Calculated properties

compound & case & method & mean length of the stretching bonds [Å] & Cartesian force constant between the bond's two atoms (along the bond) [eV/Å²] & hydrogen-bond length from H to Cl [Å] \\
\hline
α-cristobalite SiO$_2$(101) with a single-silanol density of 4.9 nm⁻² & band of the O-H stretch of hydrogen-bonded OH bonded to Si (one mode per cell) at the reacting site before the step O-Hf(C5H5)2Cl* + H2O → O-Hf(C5H5)2(OH)* + HCl (earlier: HfCp2Cl2 binds at O-H and loses Cl as HCl), cell area 1.6 nm² & r²SCAN+rVV10 & 0.973 & 43.5 & 2.21 \\